DFT results

* rhombohedral Al1 Ga1 O3 in R-3, (11-20) face, thickness t = 4.9 Å: HSE06@PBE CBM depth below vacuum 4.32 eV
* NiPdGe2 in Pmn21: GGA-PBE formation energy from the elements -0.34 eV per atom